DFT results

## initially bare amorphous HfO2, then modified (added HCl: 7.5 per nm²), recoil ejection of HfCl4 from the surface, kick along the outward normal to the group HfCl4 as a whole with ligands that it shared with its neighbours, which has 2 Hf-Cl and 2 Cl-Hf bonds to the surface and whose Hf lies 2.09 Å below the highest atom, 1.19 nm² cell at 0 K, one trajectory after a recoil of 4.046 eV
r2SCAN molecular dynamics results
remark: may be off, as the trajectory didn't conserve energy well; a learned potential made the glass
magnetic moment within the HfCl4's atomic spheres (at 514.3 fs): 0.00 μB
magnetic moment within the HfCl4's atomic spheres (at 625.3 fs): 0.00 μB
magnetic moment within the HfCl4's atomic spheres (at 737.8 fs): 0.00 μB